Calculated properties

formula & symmetry & system & functional & remark & result \\
\hline
a free-standing (001) film of 4 cation layers cut from antipolar orthorhombic (Pbca) HfO2 & - & indexed on a 10.0 × 5.2 × 5.0 Å cell, bare & PBEsol on r2SCAN+rVV10 geometries & not checked against measurements; it may have no barrier to the lower form; only metastable & surface energy (mean of both faces) 1.78 J/m2; energy relative to the bulk monoclinic (P21/c) phase 764.1 meV per cation; magnitude of the difference between its faces' vacuum levels 0.00 eV \\
an extra Rh atom in amorphous Zr2Al2O7 & - & charge +1, Fermi level at mid-gap, mean over cells' lowest sites & r²SCAN & not checked against measurements; a learned potential made the glass & solution energy (against bulk Rh) 2.05 eV; solution energy (against a free Rh atom) -3.36 eV \\
AsB & F$\bar{4}$3m & tensile loading in the [210] direction, uniaxial stress state & r²SCAN & - & shortest B-As distance (among the unstrained crystal's neighbours, at the highest stress) 2.07 Å; longest B-As distance (among the unstrained crystal's neighbours, at the highest stress) 2.33 Å \\
SiTi & Pnma & diffusion of interstitial Cu, axes b < c < a & RPBE on r2SCAN geometries & not checked against measurements & migration barrier (along [010]) 2.01 eV; migration barrier (in all three dimensions) 2.35 eV; solution energy at the highest saddle (against bulk Cu) 4.58 eV \\
bare Rh(111) & - & ordered monolayer of C6H6O (R-OH → RO* + ½ H2, R = phenyl), 4.02 molecules per nm², 2 per cell & optB88-vdW on rev-vdW-DF2 geometries & not checked against measurements; a ring has leant over, and binds through its carbons & reaction energy per molecule (from the uncoated surface and the gas, negative if favourable) -1.22 eV \\
a-Hf$_2$Si$_2$O$_5$N$_2$ & - & reaction Si-N + HBr → Si-Br + H-N of one molecule with one Si-N bond, at one Si–N bond (1.78 Å) chosen for its low-lying transition state, where the attacked Si has 2 O and 2 N neighbors and the leaving N has 1 Si and 3 Hf, at 98°, 112° and 136° to the bond & rev-vdW-DF2 on r2SCAN+rVV10 geometries & barely checked against measurements; a learned potential made the glass; other bonds change too; probably about 0.2 eV too low, to judge by coupled cluster on molecules; the search is unsure in glasses with a metal; the highest of 2 saddles; includes the molecule's move from another atom, where it may react more easily; a higher saddle may lie on the way & activation barrier (from the molecule's lowest state beside the bond) 1.51 eV \\
NH$_2$/NH-terminated β-Si$_3$N$_4$(0001) (6.0 NH$_2$/nm², 6.0 NH/nm²) & - & etch step (*N)2(*NH)Si(OH) + H2O(g) + NH3(g) → (*N)2Si(OH)2···*NH2 + NH3(g) (H2O adding across the Si-N back bond (to *NH), with NH3 as the proton's relay), periodic slab with a lateral area of 1.50 nm² & HSE06-D3(BJ)//r2SCAN+rVV10 with a CCSD(T) cluster correction & not checked against measurements; a better way to the gas may need less & desorption energy of the gaseous product 0.43 eV \\
amorphous In2O3 & - & In atom (bonded to 6 O; 2.69 Å from the defect) at interstitial H (charge +1; as a hydroxyl; nearest metals In at 2.4 Å, In at 2.7 Å, In at 2.7 Å, In at 2.8 Å and In at 2.8 Å) & r²SCAN & not checked against measurements; a learned potential made the glass; without the cell's charged background, about 0.2 eV higher per unit of positive charge; with the core hole its sign may differ & initial-state In 1s binding-energy shift (relative to its element's mean in the defect-free film) 0.26 eV; initial-state In 1s binding-energy shift (relative to the same atom without the defect) -0.11 eV \\
NTa & P$\bar{6}$m2 & diffusion of interstitial Mn & RPBE on r2SCAN geometries & not checked against measurements & migration barrier (within the (001) plane) 3.24 eV; upper bound on the migration barrier (in all three dimensions) 3.49 eV; solution energy at the highest saddle (against bulk Mn) 10.68 eV \\
a-InGaZnO (In:Ga:Zn = 3:1:2) & - & O atom (neighbours Ga at 1.87 Å (which has 4 O), Zn at 1.97 Å (4 O), In at 2.13 Å (5 O)), pristine structure from quench run 5, 1 eV line broadening, absolute energy scale set by the measured peak of ZnO & r2SCAN with a full core hole & such values missed their lab check; a learned potential made the glass & onset of the O K-edge absorption (where the cross-section reaches 0.25 Mb) 532.00 eV; centroid of the O K-edge absorption (over 528 to 548 eV) 538.51 eV; peak energy of the O K-edge absorption (1st of 3 peaks) 534.4 eV; peak energy of the O K-edge absorption (2nd of 3 peaks) 539.0 eV; peak energy of the O K-edge absorption (3rd of 3 peaks) 546.1 eV \\
a-InGaZnO (In:Ga:Zn = 1:4:1) & - & O atom (bonded to 1 In, 1 Ga and 1 Zn; 3.88 Å from the defect) at an O vacancy holding one H (charge +1; as H on metal; the missing O was bonded to 2 Ga and 1 Zn; nearest metals Ga at 1.9 Å, Ga at 1.9 Å, Zn at 2.3 Å, Zn at 3.6 Å and Zn at 3.7 Å) & r²SCAN & such values missed their lab check; a learned potential made the glass & quadrupole coupling C_Q of ¹⁷O 4.08 MHz; field-gradient asymmetry η 0.24 \\
gaseous SiHI & - & name: iodosilylene & G0W0@ωB97X-D3(BJ)//ωB97X-D3(BJ) & not checked against measurements & binding energy of occupied level 5 (counted from the highest, with levels of like energy grouped) 21.5 eV \\
Co(0001) (clean surface) & - & surface Co atom (bonded to 9 Co, and to Si of the adsorbate; level with the adsorbate-free surface's top heavy atom) beside the adsorbed product of the step SiH3(NiPr2) → SiH3* + NiPr2*, coverage 1.19 × 10¹⁴ cm⁻² & PBEsol ΔSCF on r2SCAN+rVV10 geometries & its lab check passed, but had no case like this; the product may have lower forms; about the mean of a spin-split line & core-level Co 2p3/2 binding-energy shift (relative to the substrate's own line) -0.07 eV \\
Ru_3 on α-cristobalite SiO$_2$(101) with 4.9 Cl/nm² & - & - & r2SCAN+rVV10 & this method missed its lab check; reactions weren't searched for, so a lower one may exist & energy of a form that breaks surface bonds, relative to the lowest intact form -1.80 eV \\
reaction 5 TiCpCl3(g) + 3 SiCl4(g) + 16 H2(g) → Ti5Si3(s) + 5 CpH(g) + 27 HCl(g) & - & - & r2SCAN+rVV10//rev-vdW-DF2 & this method missed its lab check, putting depositions too far uphill & electronic reaction energy 28.74 eV; reaction free energy with each gas at 1 bar (200 °C) 22.64 eV; reaction free energy with each gas at 1 bar (300 °C) 21.33 eV; reaction free energy with each gas at 1 bar (400 °C) 20.06 eV \\
monoclinic O$_2$Zr & - & $\mathrm{Pb_{Zr}}$, charge +1, spin 1/2, about C1 symmetry, nucleus: Pb with 7 O at 2.09 to 2.49 Å, part of the defect, 2.49 Å from the atom with the most spin & DD-PBE0 on HSE06 geometries & the isotropic part lacks core polarization & isotropic ²⁰⁷Pb hyperfine coupling a -424 MHz; axial ²⁰⁷Pb hyperfine coupling b (A∥ = a + 2b) 1.72 MHz \\